First-principles data

- thortveitite-type indium disilicate, substitutional tungsten on the silicon site, 1 of 6 replaced: LDA (remark: doubtful: the moment doesn't fit the electron count, so bands are partly filled on this k-mesh) total spin moment per cell 1.441 μB, maximum atom-resolved spin moment 0.924 μB